Computed values

Formula; Case; Theory; Remark; Result
rutile modification of TiO2; (111) film biaxially strained by +1%, C2 structure, indexed on the parent rutile cell with a ≤ b; PBEsol; "the same calculation in r2SCAN+rVV10 missed its lab check; r2SCAN+rVV10 missed a lab check of how strain shifts anatase's soft mode; undoped rutile TiO2 comes out much too soft"; "soft phonon frequency for polarization along a 77 1/cm; wavenumber of the soft transverse optical phonon polarised along b 77 1/cm; soft-mode frequency ωs in the c direction 71 1/cm; fraction of the a-axis ionic permittivity due to the soft mode 0.18; relative contribution of the soft mode to the lattice dielectric constant along b 0.18; soft-mode fraction of the ionic dielectric constant along c 0.65"
free-standing α-PbO2-type (Pbcn) SnO2(001) slab with 4 cation layers; indexing cell: 4.7 × 5.7 × 5.2 Å, adsorbates: none; one-shot HSE06 on r2SCAN+rVV10 orbitals and geometries; "not checked against measurements; it may have no barrier to the lower form; only metastable; the k-mesh can miss a band edge"; "depth of the valence band maximum below the higher of the two surface vacuum levels 8.45 eV; lower of the two faces' vacuum levels minus the valence band edge energy 8.26 eV"
O_i in a supercell of m-HfO2(010) between W(110) electrode slabs; 1.6 Å from the terminating plane of the electrode at interface 2, density per area 9.4×10¹³ cm⁻²; LAK; "one site in one model; not checked against measurements"; formation energy with EF at the electrode Fermi level, relative to O2 molecules -4.29 eV
an isolated pair of neutral Pd and Cd atoms; lowest electronic state found; scalar-relativistic r2SCAN; -; "HOMO eigenvalue at an interatomic distance of 0.8 Å -6.00 eV; HOMO eigenvalue at an interatomic distance of 0.9 Å -6.39 eV; HOMO eigenvalue at an interatomic distance of 1 Å -5.61 eV; HOMO eigenvalue at an interatomic distance of 1.1 Å -5.28 eV; HOMO eigenvalue at an interatomic distance of 1.2 Å -4.59 eV; HOMO eigenvalue at an interatomic distance of 1.3 Å -4.29 eV"
isolated neutral Ca–Rh atom pair; lowest electronic state found, relative to the separated-atom limit; scalar-relativistic Hartree-Fock; not checked against measurements; "energy relative to the separated atoms at R = 0.25 Å 9409.5 eV; energy relative to the separated atoms at R = 0.3 Å 6283.1 eV; energy relative to the separated atoms at R = 0.35 Å 4255.5 eV; energy relative to the separated atoms at R = 0.4 Å 2964.0 eV; energy relative to the separated atoms at R = 0.45 Å 2136.2 eV; energy relative to the separated atoms at R = 0.5 Å 1577.5 eV"
gas-phase dissociative electron attachment e⁻ + InMe(nPr) → In(nPr)⁻ + CH3; -; PBE0-D3(BJ)//ωB97X-D3(BJ); not checked against measurements; minimum energy thermochemically required for the reaction at 0 K 0.89 eV
the gas-phase dissociation MnH(CO)2⁻ → MnH(CO)⁻ + CO; -; ωB97M-V//ωB97X-D3(BJ); "not checked against measurements; spin-contaminated"; ΔE of dissociation at 0 K 1.09 eV
N_O in a-In2O3; per-site values, averaged; HSE06; "a learned potential made the glass; not checked against measurements, and a related check on crystals missed; a single hole may be bound too weakly"; effective electron correlation energy (U) -0.15 eV